First-principles data

crystal	symmetry	case	method	remark	result	measured
Ce2O2Cl5	Cmmm	-2.25% biaxial strain in the (010) plane, other dimensions held	r2SCAN meta-GGA	-	mean distance to the nearest neighbour 2.440 Å; shortest distance from Cl to its first shell of neighbours 2.766 Å; longest distance from Cl to its first shell of neighbours 3.474 Å	-
ZnSnO₃	No. 155	-	DFT (PBEsol)	-	hole mass (harmonic mean over directions) 1.606 m_e; shear modulus (Hill average) 56.13 GPa; Young's modulus (Hill average) 151.8 GPa; elastic constant C11 273.4 GPa; elastic constant C12 153.8 GPa	-
In2Te3	Cmc21	-	BEEF-vdW	-	calculated band gap 0.16 eV	In2Te3 (α, F-43m): band gap = 1.1 eV (298 K)
HfTa₄C₃N	No. 8	[100] axis strained by +1%, remaining dimensions unchanged	LDA (VWN)	-	calculated band gap 0.00 eV	-
Hf₂ZrSiO₈	No. 111	-	HSE12s	-	calculated smallest direct gap 5.999 eV; median energy of the optical transitions 11.50 eV	-
Ir₇Co	No. 139	-	r2SCAN meta-GGA	-	density of states within about 0.4 eV of the Fermi level 0.935 states/eV per atom; shear modulus (Hill average) 216.8 GPa; Young's modulus (Hill average) 538.6 GPa; largest spin moment on one atom 2.167 μB; Poisson's ratio (Hill average) 0.242; longitudinal speed of sound in a polycrystal 5.516 km/s	-
ScGe₃BiTe₆	No. 160	at 6 gigapascals	DFT-LDA	doubtful: the average over energy may be far from the value at the Fermi level itself, and can even change the other way	density of states within about 0.4 eV of the Fermi level 0.276 states/eV per atom	-
Ta₆FeBi₂	No. 189	-	MACE-MPA-0 (machine-learned potential)	-	elastic constant C44 84.25 GPa; Poisson's ratio (Hill average) 0.359; longitudinal speed of sound in a polycrystal 4.018 km/s; transverse speed of sound in a polycrystal 1.885 km/s; elastic Debye temperature 238.4 K	-
C₆H₈N₃S₅Re	No. 2	-	DFT-LDA	-	formation energy -0.29 eV/atom	-
CoPt₂Cu₃	No. 47	+1% (001) biaxial strain	r2SCAN meta-GGA	-	density of states within about 0.2 eV of the Fermi level 0.490 states/eV per atom; spin polarisation near the Fermi level -34.71 %; largest spin moment on one atom 2.202 μB; orbital moment of the most magnetic element 0.055 μB; energy relative to the unstrained cell 2.476 meV/atom; mean in-plane stress, positive in tension 3.087 GPa	-
Mg6TiO8	Fm-3m	+2% uniaxial strain along [001]	DFT (PBEsol)	without LO-TO splitting	highest zone-center phonon frequency 647 cm-1	-
Mn₃FePdNi₃	No. 99	-	PBEsol+DMFT	-	largest lasting moment of a d shell in the paramagnet 3.667 μB; largest instantaneous moment of a d shell 3.795 μB	-
Zr₃Bi₂Sb	No. 63	under uniaxial strain of -3% in the [010] direction	r2SCAN meta-GGA	-	volume 24.4 Å³/atom	-
Al₂Au₂Sn	No. 156	-	DFT (PBEsol)	-	density of states within about 0.2 eV of the Fermi level 0.375 states/eV per atom	-
Y₂FeC₂	No. 12	ferromagnetic (100) sheets with alternating magnetization	DFT (PBEsol)	-	volume 15.1 Å³/atom	-
Mg₄ScAg₅	No. 123	-	DFT (PBEsol)	-	reflectance at 589 nm 68.17 %; refractive index at 589 nm 1.851; extinction coefficient at 589 nm 3.889; refractive index at 193 nm 0.827; extinction coefficient at 193 nm 1.505	-
HfZr2Pt4Bi4	Ama2	-	MACE-MPA-0+D3(BJ) (machine-learned potential)	-	volume 24.4 Å³/atom	-
C6F8O4	P-1	-	HSE06+D3	-	calculated band gap 4.41 eV	-
TaC	P63/mmc	-	PET-OMAD-S (machine-learned potential)	-	elastic constant C44 130.0 GPa; Poisson's ratio (Hill average) 0.353	TaC (Fm-3m): Poisson's ratio = 0.24 (298 K)
WMoO5	Pmma	-	PET-MAD-S 1.6 (machine-learned potential)	-	volume 12.0 Å³/atom	-
K₂NaLaF₆	No. 87	-1.5% (001) biaxial strain	M05	-	calculated smallest direct gap 9.347 eV	-
Fe₃Al	No. 139	non-spin-polarized	DFT (PBEsol)	-	density of states within about 0.2 eV of the Fermi level 2.168 states/eV per atom; energy relative to the ferromagnetic start 255.6 meV per Fe atom	-
Zr₃NbO₈	No. 25	-	MACE-MPA-0 (machine-learned potential)	-	volume 11.5 Å³/atom	-
Rh3B2	Imma	-	r2SCAN meta-GGA	doubtful: it includes the strain energy of another functional's geometry	formation energy -0.31 eV/atom	-
V2MoTiN4	P-6m2	-	MACE-MPA-0 (machine-learned potential)	-	shear modulus (Hill average) 165.8 GPa; Young's modulus (Hill average) 431.1 GPa; elastic constant C11 556.8 GPa; elastic constant C12 219.6 GPa; elastic constant C13 249.1 GPa; elastic constant C33 709.1 GPa	-
TaCo₄Au	No. 216	ferromagnetic (001) sheets with alternating magnetization	HSEsol	doubtful: it includes the strain energy of another functional's geometry	energy relative to the ferromagnetic start 294.9 meV per Co atom	-
Ga₄AlPN₆	No. 146	-	r2SCAN meta-GGA	-	elastic constant C13 89.71 GPa; elastic constant C33 399.4 GPa; elastic constant C44 15.59 GPa; Poisson's ratio (Hill average) 0.375	-
Mg₃La₃Pt₂Zn	No. 189	-	OFR2	doubtful: it includes the strain energy of another functional's geometry	formation energy -0.71 eV/atom	-
NiCu₄Al₂	No. 166	-	EAM (force field)	doubtful: it relaxed to a cell whose proportions differ from the given one's by over 8%	bulk modulus 80 GPa	-
HfZrTiTe₆	No. 8	under uniaxial strain of +2% in the [010] direction	TPSS	-	calculated band gap 0.00 eV	-
SrMg₂Sb₂O₈	No. 148	+1.5% (0001) biaxial strain	PET-MAD-S 1.6 (machine-learned potential)	-	energy relative to the unstrained cell 3.691 meV/atom; mean in-plane stress, positive in tension 2.892 GPa	-
MgZn₂Se₃	No. 164	-	TPSS	-	density of states within about 0.4 eV of the Fermi level 0.246 states/eV per atom	-